1. CuCl (space group F-43m), on the lattice of CuBr: r²SCAN avg. NN distance r$_{NN}$ 2.449 Å, ⟨d$_{NN}$⟩ (Cl site, 4-fold coordination) 2.449 Å
2. sodium (Na) (space group Im$\bar{3}$m), +1% (110) biaxial strain: PBEsol (remark: doubtful) avg. NN distance r$_{NN}$ 3.596 Å, smallest first-neighbour distance of sodium 3.596 Å, largest Na–ligand distance in the first coordination shell 3.649 Å
3. defect chalcopyrite cadmium thioaluminate (space group I$\bar{4}$): PBEsol (remark: doubtful) avg. NN distance r$_{NN}$ 2.299 Å, lattice parameter c 10.14 Å [observed: a = 5.564, c = 10.32 Å (defect chalcopyrite, 298 K)]
4. CuMo (space group P4/mmm), constrained to the AuCu lattice: r²SCAN avg. NN distance r$_{NN}$ 2.694 Å, ⟨d$_{NN}$⟩ (Mo site, 12-fold coordination) 2.747 Å
5. tetragonal LaC2 (space group I4/mmm), +2.4% biaxial strain in the (001) plane, other dimensions held: r²SCAN avg. NN distance r$_{NN}$ 1.739 Å, smallest first-neighbour distance of carbon 1.287 Å, largest C–ligand distance in the first coordination shell 1.287 Å
6. Zn$_{2}$SSe (space group P$\bar{4}$m2), (001) in-plane biaxial strain of +4.5%, no out-of-plane cell relaxation: PBEsol avg. NN distance r$_{NN}$ 2.430 Å, smallest first-neighbour distance of zinc 2.410 Å, largest Zn–ligand distance in the first coordination shell 2.490 Å
7. KO$_{3}$Br (space group R3m), (0001) in-plane biaxial strain of +3.6%, no out-of-plane cell relaxation: r²SCAN avg. NN distance r$_{NN}$ 1.924 Å, smallest first-neighbour distance of potassium 2.925 Å, largest K–ligand distance in the first coordination shell 3.159 Å
8. copper gallium telluride (CuGaTe$_{2}$) (space group I$\bar{4}$2d), constrained to the CuInTe$_{2}$ lattice: PBEsol avg. NN distance r$_{NN}$ 2.655 Å, ⟨d$_{NN}$⟩ (Ga site, 4-fold coordination) 2.729 Å
9. PdSbS (space group P2$_{1}$3), constrained to the NiSbS lattice: PBEsol avg. NN distance r$_{NN}$ 2.391 Å, ⟨d$_{NN}$⟩ (Pd site, 6-fold coordination) 2.441 Å
10. TiWN (space group R3m), constrained to the WMoN lattice: PBEsol avg. NN distance r$_{NN}$ 2.086 Å, ⟨d$_{NN}$⟩ (Ti site, 3-fold coordination) 2.070 Å
11. Hg$_{2}$Y (space group P6/mmm), constrained to the LaHg$_{2}$ lattice: r²SCAN avg. NN distance r$_{NN}$ 3.074 Å, ⟨d$_{NN}$⟩ (Y site, 14-fold coordination) 3.466 Å
12. HfNbN2 (space group P-6m2), on the lattice of HfWN2: PBEsol avg. NN distance r$_{NN}$ 2.215 Å, ⟨d$_{NN}$⟩ (Nb site, 6-fold coordination) 2.199 Å
13. aluminum antimonide (AlSb) (space group F$\bar{4}$3m), (001) in-plane biaxial strain of +4.5%, no out-of-plane cell relaxation: PBEsol avg. NN distance r$_{NN}$ 2.746 Å, smallest first-neighbour distance of aluminum 2.746 Å, largest Al–ligand distance in the first coordination shell 2.746 Å
14. Al$_{3}$PSb$_{2}$ (space group I$\bar{4}$m2), +2.25% [001]/[100] shear strain: PBEsol avg. NN distance r$_{NN}$ 2.532 Å, smallest first-neighbour distance of antimony 2.624 Å, largest Sb–ligand distance in the first coordination shell 2.646 Å
15. NbTa2C3 (space group I4/mmm), on the lattice of ZrTa2C3: PBEsol avg. NN distance r$_{NN}$ 2.234 Å, ⟨d$_{NN}$⟩ (Nb site, 6-fold coordination) 2.262 Å
16. HfTaZr$_{2}$N$_{4}$ (space group P$\bar{6}$m2), constrained to the Zr$_{2}$TaNbN$_{4}$ lattice: PBEsol avg. NN distance r$_{NN}$ 2.213 Å, ⟨d$_{NN}$⟩ (Hf site, 6-fold coordination) 2.222 Å
17. Ba2CuO2Cl (space group R-3m), +1.5% uniaxial strain along [0001], other dimensions held: PBEsol avg. NN distance r$_{NN}$ 2.299 Å, smallest first-neighbour distance of chlorine 3.317 Å, largest Cl–ligand distance in the first coordination shell 3.317 Å
18. ZnGeN2 (space group R-3m), +2.4% biaxial strain in the (0001) plane, other dimensions held: PBEsol avg. NN distance r$_{NN}$ 2.109 Å, smallest first-neighbour distance of germanium 2.064 Å, largest Ge–ligand distance in the first coordination shell 2.064 Å
19. Cu (space group Fm-3m), +3% uniaxial strain along [111], other dimensions held: PBEsol avg. NN distance r$_{NN}$ 2.519 Å, smallest first-neighbour distance of copper 2.519 Å, largest Cu–ligand distance in the first coordination shell 2.570 Å
20. BaTe (space group Fm-3m), on the lattice of PbTe: PBEsol avg. NN distance r$_{NN}$ 3.214 Å, ⟨d$_{NN}$⟩ (Ba site, 6-fold coordination) 3.214 Å
21. delta-SnAu, (11$\bar{2}$0) in-plane biaxial strain of +1.6%, no out-of-plane cell relaxation: PBEsol avg. NN distance r$_{NN}$ 2.849 Å, smallest first-neighbour distance of gold 2.811 Å, largest Au–ligand distance in the first coordination shell 2.892 Å
22. rutile germanium oxide, (001) in-plane biaxial strain of +1%, no out-of-plane cell relaxation: PBEsol avg. NN distance r$_{NN}$ 1.887 Å, smallest first-neighbour distance of oxygen 1.887 Å, largest O–ligand distance in the first coordination shell 1.940 Å
23. Li2RhAl (space group F-43m), on the lattice of Li2RhGa: PBEsol avg. NN distance r$_{NN}$ 2.561 Å, ⟨d$_{NN}$⟩ (Al site, 8-fold coordination) 2.561 Å
24. cubic aluminium phosphide, +1.2% [110]/[001] shear strain: PBEsol avg. NN distance r$_{NN}$ 2.363 Å, smallest first-neighbour distance of phosphorus 2.363 Å, largest P–ligand distance in the first coordination shell 2.373 Å
25. AgTi$_{2}$ (space group I4/mmm), (001) in-plane biaxial strain of +3%, no out-of-plane cell relaxation: PBEsol avg. NN distance r$_{NN}$ 2.851 Å, smallest first-neighbour distance of titanium 2.811 Å, largest Ti–ligand distance in the first coordination shell 2.987 Å
26. antifluorite lithia, +1.5% [001]/[110] shear strain: PBEsol avg. NN distance r$_{NN}$ 1.971 Å, smallest first-neighbour distance of lithium 1.971 Å, largest Li–ligand distance in the first coordination shell 1.998 Å
27. alpha-MoB2 (space group P6/mmm), on the lattice of NbB2: PBEsol avg. NN distance r$_{NN}$ 2.001 Å, ⟨d$_{NN}$⟩ (Mo site, 12-fold coordination) 2.429 Å
28. Hf2CO (space group R3m), on the lattice of Hf2CN: r²SCAN avg. NN distance r$_{NN}$ 2.095 Å, ⟨d$_{NN}$⟩ (O site, 4-fold coordination) 2.187 Å
29. NaNGeO (space group R3m): r²SCAN (remark: doubtful) avg. NN distance r$_{NN}$ 1.854 Å, ⟨d$_{NN}$⟩ (Ge site, 2-fold coordination) 1.658 Å
30. vanadium mononitride (VN) (space group P$\bar{6}$2m), constrained to the TaN lattice: PBEsol avg. NN distance r$_{NN}$ 2.016 Å, average distance from the V site to the atoms in its nearest-neighbour shell 2.132 Å
31. B2 RuAl (space group Pm-3m), -3% biaxial strain in the (001) plane, other dimensions held: PBEsol avg. NN distance r$_{NN}$ 2.526 Å, smallest first-neighbour distance of aluminum 2.526 Å, largest Al–ligand distance in the first coordination shell 2.526 Å
32. InAuAgSn (space group P3m1), on the lattice of InAuPdSn: PBEsol avg. NN distance r$_{NN}$ 2.751 Å, ⟨d$_{NN}$⟩ (Ag site, 8-fold coordination) 2.779 Å